With r2SCAN, we obtain for Ni₇CuP₁₆ in P1̄, no. 2 a fully quasi-harmonic mean linear thermal expansivity at room temperature computed with r2SCAN of 4.4 ×10⁻⁶ K⁻¹ and a degree of cancellation of the positive thermal expansivity contribution by negative-γ phonon modes at room temperature (r2SCAN meta-GGA) of 11 %.
With r2SCAN, we obtain for Tm₂Ir₅B₄ in Fmmm, no. 69 a fully quasi-harmonic mean linear thermal expansivity at room temperature computed with r2SCAN of 7.1 ×10⁻⁶ K⁻¹ and a degree of cancellation of the positive thermal expansivity contribution by negative-γ phonon modes at room temperature (r2SCAN meta-GGA) of 0.0 %.
Calculations on La₂MgNi₂ in P4/mbm, no. 127 with r2SCAN yield a fully quasi-harmonic mean linear thermal expansivity at room temperature computed with r2SCAN of 17.6 ×10⁻⁶ K⁻¹ and a degree of cancellation of the positive thermal expansivity contribution by negative-γ phonon modes at room temperature (r2SCAN meta-GGA) of 0.0 %.
With r2SCAN, we obtain for DyPt₂Ga₂ in P4/nmm, no. 129 a fully quasi-harmonic mean linear thermal expansivity at room temperature computed with r2SCAN of 11.4 ×10⁻⁶ K⁻¹ and a degree of cancellation of the positive thermal expansivity contribution by negative-γ phonon modes at room temperature (r2SCAN meta-GGA) of 1 %.
Calculations on MoP in P6̄m2, no. 187 with r2SCAN yield a fully quasi-harmonic mean linear thermal expansivity at room temperature computed with r2SCAN of 5.7 ×10⁻⁶ K⁻¹ and a proportion of the expansion from positive-γ modes canceled by negative-γ modes at room temperature in r²SCAN of 0.0 %.
With r2SCAN, we obtain for MoP₃ in Pnma, no. 62 a fully quasi-harmonic mean linear thermal expansivity at room temperature computed with r2SCAN of 6.2 ×10⁻⁶ K⁻¹ and a degree of cancellation of the positive thermal expansivity contribution by negative-γ phonon modes at room temperature (r2SCAN meta-GGA) of 0.0 %.
With r2SCAN, fully quasi-harmonic, we obtain for Na₂AuBi in Cmcm, no. 63 a fully quasi-harmonic mean linear thermal expansivity at room temperature computed with r2SCAN of 43.5 ×10⁻⁶ K⁻¹.
Calculations on Mo₄Ni₃Al₅B₄ in Pmmm, no. 47 with r2SCAN yield a fully quasi-harmonic mean linear thermal expansivity at room temperature computed with r2SCAN of 8.8 ×10⁻⁶ K⁻¹ and a degree of cancellation of the positive thermal expansivity contribution by negative-γ phonon modes at room temperature (r2SCAN meta-GGA) of 0.0 %.
Calculations on NdGd(BO3)2 in P21/m with r2SCAN yield a fully quasi-harmonic mean linear thermal expansivity at room temperature computed with r2SCAN of 14.2 ×10⁻⁶ K⁻¹ and a degree of cancellation of the positive thermal expansivity contribution by negative-γ phonon modes at room temperature (r2SCAN meta-GGA) of 0.0 %.
With r2SCAN, fully quasi-harmonic, we obtain for Na2AuP in Cmcm a fully quasi-harmonic mean linear thermal expansivity at room temperature computed with r2SCAN of 38.7 ×10⁻⁶ K⁻¹.
Calculations on Tm₃ScNi₈Sn₄ in Pm3̄m, no. 221 with r2SCAN yield a fully quasi-harmonic mean linear thermal expansivity at room temperature computed with r2SCAN of 19.7 ×10⁻⁶ K⁻¹ and a degree of cancellation of the positive thermal expansivity contribution by negative-γ phonon modes at room temperature (r2SCAN meta-GGA) of 0.0 %.
Calculations on Dy₂Pt₄Ga₃ in Cmce, no. 64 with r2SCAN yield a fully quasi-harmonic mean linear thermal expansivity at room temperature computed with r2SCAN of 13.1 ×10⁻⁶ K⁻¹ and a degree of cancellation of the positive thermal expansivity contribution by negative-γ phonon modes at room temperature (r2SCAN meta-GGA) of 0.0 %.
Calculations on LuFe₂B₆ in Immm, no. 71 with r2SCAN yield a fully quasi-harmonic mean linear thermal expansivity at room temperature computed with r2SCAN of 6.2 ×10⁻⁶ K⁻¹ and a proportion of the expansion from positive-γ modes canceled by negative-γ modes at room temperature in r²SCAN of 1 %.
Calculations on Tm₆Zn₂₃ in Fm3̄m, no. 225 with r2SCAN yield a fully quasi-harmonic mean linear thermal expansivity at room temperature computed with r2SCAN of 18.5 ×10⁻⁶ K⁻¹, a degree of cancellation of the positive thermal expansivity contribution by negative-γ phonon modes at room temperature (r2SCAN meta-GGA) of 0.0 % and a tensile modulus × squared mean CLTE (300 K, r2SCAN) of 35.7 J/(m³ K²).
Calculations on LaCo4B4 in P42/n with r2SCAN yield a fully quasi-harmonic mean linear thermal expansivity at room temperature computed with r2SCAN of 7.5 ×10⁻⁶ K⁻¹ and a degree of cancellation of the positive thermal expansivity contribution by negative-γ phonon modes at room temperature (r2SCAN meta-GGA) of 0.0 %.
With r2SCAN, we obtain for PtAlGe in F-43m a fully quasi-harmonic mean linear thermal expansivity at room temperature computed with r2SCAN of 9.6 ×10⁻⁶ K⁻¹ and a degree of cancellation of the positive thermal expansivity contribution by negative-γ phonon modes at room temperature (r2SCAN meta-GGA) of 1 %.
With r2SCAN, fully quasi-harmonic, we obtain for ZnAl₂S₄ in I4̄2m, no. 121 a fully quasi-harmonic mean linear thermal expansivity at room temperature computed with r2SCAN of 6.8 ×10⁻⁶ K⁻¹.
With r2SCAN, we obtain for Ga₃Al₂SiSb₄ in C2, no. 5 a fully quasi-harmonic mean linear thermal expansivity at room temperature computed with r2SCAN of 6.1 ×10⁻⁶ K⁻¹ and a degree of cancellation of the positive thermal expansivity contribution by negative-γ phonon modes at room temperature (r2SCAN meta-GGA) of 21 %.
With r2SCAN, we obtain for Cu₂Al₂Si₃P₇ in C2, no. 5 a fully quasi-harmonic mean linear thermal expansivity at room temperature computed with r2SCAN of 4.9 ×10⁻⁶ K⁻¹ and a degree of cancellation of the positive thermal expansivity contribution by negative-γ phonon modes at room temperature (r2SCAN meta-GGA) of 11 %.